Calculated properties

LAK on r2SCAN geometries predicts that a Zn atom (bonded to 4 O; 3.26 Å from the defect) at an O vacancy holding one H (charge +1; as H on metal; the missing O was bonded to 1 Ga and 2 Zn; nearest metals Ga at 1.8 Å, Zn at 1.9 Å, Zn at 2.4 Å, Zn at 3.3 Å and Zn at 3.4 Å) in amorphous GaZnO_x (Ga/Zn = 1/2) (remark: such values missed their lab check; a learned potential made the glass) has a ⁶⁷Zn quadrupole coupling constant (C_Q) of 16.0 MHz.